The (110) face of V4Cr5 (space group I4/mmm) (thickness t = 6.1 Å) was studied in PBEsol+DMFT, where its highest long-lived on-site d-electron moment in the paramagnetic (PM) phase equals 0.495 μ_B, its maximum instantaneous local moment of a d shell equals 2.137 μ_B and its quasiparticle mass renormalisation equals 1.363. Within PBEsol+DMFT, Ga substituting for Mo in Mg2Mo3O8 (space group P63mc) (1 in 6) (remark: doubtful: a label or description may not fit the structure that was computed) is found to have a highest long-lived on-site d-electron moment in the paramagnetic (PM) phase of 0.308 μ_B and a maximum instantaneous local moment of a d shell of 1.586 μ_B. Within PBEsol+DMFT, In2TiZnN (space group P4/mmm) is found to have a highest long-lived on-site d-electron moment in the paramagnetic (PM) phase of 0.344 μ_B, a maximum instantaneous local moment of a d shell of 1.630 μ_B and a quasiparticle mass renormalisation of 1.269. Within PBEsol+DMFT, Lu on the Cr site in AlB2-type CrB2 (space group P6/mmm) (1 in every 8 substituted) is found to have a highest long-lived on-site d-electron moment in the paramagnetic (PM) phase of 1.142 μ_B and a maximum instantaneous local moment of a d shell of 2.199 μ_B. Fe on the Mn site in BaSrMnO4 (space group I4mm) (1 in every 4 substituted) was studied in PBEsol+DMFT, where its highest long-lived on-site d-electron moment in the paramagnetic (PM) phase equals 3.775 μ_B and its maximum instantaneous local moment of a d shell equals 3.910 μ_B. Ni2SnAs (space group Pmmn) was studied in PBEsol+DMFT, where its highest long-lived on-site d-electron moment in the paramagnetic (PM) phase equals 0.050 μ_B, its maximum instantaneous local moment of a d shell equals 0.985 μ_B and its quasiparticle mass renormalisation equals 1.218. Within PBEsol+DMFT, the (100) face of CoPt8 (space group I4/mmm) (thickness t = 4.1 Å) is found to have a highest long-lived on-site d-electron moment in the paramagnetic (PM) phase of 1.833 μ_B and a maximum instantaneous local moment of a d shell of 2.012 μ_B. The (10-10) face of Mg2NiSi (space group P6_3/mmc) (thickness t = 3.5 Å) was studied in PBEsol+DMFT, where its highest long-lived on-site d-electron moment in the paramagnetic (PM) phase equals 0.039 μ_B, its maximum instantaneous local moment of a d shell equals 0.860 μ_B and its quasiparticle mass renormalisation equals 1.032. A (111) thin film of Ti6In2N (~10 Å thick, indexed on the ordered crystal's axes, outermost In replaced by Al) was studied in PBEsol+DMFT, where its highest long-lived on-site d-electron moment in the paramagnetic (PM) phase equals 0.448 μ_B, its maximum instantaneous local moment of a d shell equals 1.668 μ_B and its quasiparticle mass renormalisation equals 1.385. The (0001) surface of hcp Co (space group P63/mmc) (9.9 Å film) was studied in PBEsol+DMFT, where its highest long-lived on-site d-electron moment in the paramagnetic (PM) phase equals 0.931 μ_B, its maximum instantaneous local moment of a d shell equals 1.669 μ_B and its quasiparticle mass renormalisation equals 2.270. Within PBEsol+DMFT, the (110) surface of Co3Ga2 (space group P4/mmm) (4.0 Å film) is found to have a highest long-lived on-site d-electron moment in the paramagnetic (PM) phase of 1.352 μ_B, a maximum instantaneous local moment of a d shell of 1.778 μ_B and a quasiparticle mass renormalisation of 3.026. Within PBEsol+DMFT, the (001) face of VB3 (space group C2/m) (thickness t = 5.5 Å) is found to have a highest long-lived on-site d-electron moment in the paramagnetic (PM) phase of 0.112 μ_B, a maximum instantaneous local moment of a d shell of 1.752 μ_B and a quasiparticle mass renormalisation of 1.206. Within PBEsol+DMFT, PdSnF6 (space group P-31c) is found to have a highest long-lived on-site d-electron moment in the paramagnetic (PM) phase of 1.852 μ_B and a maximum instantaneous local moment of a d shell of 1.889 μ_B. The (100) surface of CoNiInSb (space group P21) (4.9 Å film) was studied in PBEsol+DMFT, where its highest long-lived on-site d-electron moment in the paramagnetic (PM) phase equals 0.854 μ_B, its maximum instantaneous local moment of a d shell equals 1.559 μ_B and its quasiparticle mass renormalisation equals 2.165. The (001) face of Nb2MoGe6 (space group C222) (thickness t = 6.7 Å) was studied in PBEsol+DMFT, where its highest long-lived on-site d-electron moment in the paramagnetic (PM) phase equals 0.218 μ_B, its maximum instantaneous local moment of a d shell equals 1.780 μ_B and its quasiparticle mass renormalisation equals 1.121. A (001) thin film of VFe2Pt2 (~8 Å slab cut parallel to {110} of the tetragonal parent structure, with Ni occupying the outermost Pt sites) was studied in PBEsol+DMFT, where its highest long-lived on-site d-electron moment in the paramagnetic (PM) phase equals 2.195 μ_B and its maximum instantaneous local moment of a d shell equals 2.570 μ_B. Within PBEsol+DMFT, the (110) face of Y2CoAg (space group P4/mmm) (thickness t = 4.7 Å) is found to have a highest long-lived on-site d-electron moment in the paramagnetic (PM) phase of 0.305 μ_B, a maximum instantaneous local moment of a d shell of 1.439 μ_B and a quasiparticle mass renormalisation of 1.237. In on the Al site in MnAl (space group Pm-3m) (1 in every 16 substituted) was studied in PBEsol+DMFT, where its highest long-lived on-site d-electron moment in the paramagnetic (PM) phase equals 2.022 μ_B and its maximum instantaneous local moment of a d shell equals 2.610 μ_B. Within PBEsol+DMFT, Mn8Co (space group I4/mmm) (remark: not the ground state) is found to have a highest long-lived on-site d-electron moment in the paramagnetic (PM) phase of 0.644 μ_B, a maximum instantaneous local moment of a d shell of 2.124 μ_B and a quasiparticle mass renormalisation of 1.773. Within PBEsol+DMFT, Zr2TiC3 (space group I4/mmm) is found to have a highest long-lived on-site d-electron moment in the paramagnetic (PM) phase of 0.000 μ_B and a maximum instantaneous local moment of a d shell of 1.475 μ_B. A neutral O-site vacancy (5-fold site) in LaNiO3 (space group Imma) (40 atoms per supercell) was studied in PBEsol+DMFT (remark: doubtful: the result may owe much to the strain of another method's geometry), where its highest long-lived on-site d-electron moment in the paramagnetic (PM) phase equals 1.477 μ_B and its maximum instantaneous local moment of a d shell equals 1.683 μ_B. Within PBEsol+DMFT, Ru substituting for Fe (site 2 of 3) in Fe7Ni (space group P4/mmm) (1 in 28) is found to have a highest long-lived on-site d-electron moment in the paramagnetic (PM) phase of 1.006 μ_B and a maximum instantaneous local moment of a d shell of 2.050 μ_B. A neutral Ti vacancy (next to 2 C and 4 N) in CrTiCN (space group P-1) (32-atom cell) was studied in PBEsol+DMFT (remark: doubtful: the cells may differ in a second way, such as a distortion that only some of them made, so their differences needn't come from the stated change), where its highest long-lived on-site d-electron moment in the paramagnetic (PM) phase equals 1.610 μ_B and its maximum instantaneous local moment of a d shell equals 2.379 μ_B. CoNi4Cu3 (space group P1) was studied in PBEsol+DMFT, where its highest long-lived on-site d-electron moment in the paramagnetic (PM) phase equals 1.149 μ_B, its maximum instantaneous local moment of a d shell equals 1.685 μ_B and its quasiparticle mass renormalisation equals 2.427.